First-principles data

formula & symmetry & system & method & remark & result \\
\hline
wurtzite OZn & - & complex of a substitutional silver impurity at the zinc site and a substitutional gallium impurity at the zinc site (Ag$_\text{Zn}$–Ga$_\text{Zn}$), lowest-energy structure taken separately for each charge & hybrid DFT (HSE06) & it may have changed its form; not checked against measurements & formation enthalpy change of the defect in charge state +1 with -2% equibiaxial strain in the (001) plane, Fermi energy at the valence-band edge 132 meV \\
wurtzite AlN & P6$_3$mc & complex of a substitutional boron impurity at the aluminum site and a substitutional zirconium impurity at the aluminum site (B$_\text{Al}$–Zr$_\text{Al}$), lowest-energy structure taken separately for each charge & hybrid DFT (HSE06) & it may have changed its form; not checked against measurements & formation enthalpy change of the defect in charge state -1 with -2% equibiaxial strain in the (001) plane, Fermi energy at the valence-band edge 384 meV \\
4H-SiC & P63mc & Be on Si's site next to Be on Si's site, in its lowest form at each charge & hybrid DFT (HSE06) & it may have changed its form; not checked against measurements & formation energy at -2% (001) biaxial strain relative to the unstrained crystal, q = 0 -351 meV; formation energy at +2% (001) biaxial strain relative to the unstrained crystal, q = 0 -18 meV \\
alpha-quartz O$_2$Si & P3$_2$21 & complex of a substitutional zirconium impurity at the silicon site and lithium at an interstitial site (Zr$_\text{Si}$–Li$_\text{i}$), lowest-energy structure taken separately for each charge & hybrid DFT (HSE06) & the supercell may bias an open shell's anisotropy; it may have changed its form; not checked against measurements & formation energy at -2% (001) biaxial strain relative to the unstrained crystal, q = 0 330 meV; formation energy at +2% (001) biaxial strain relative to the unstrained crystal, q = 0 -550 meV \\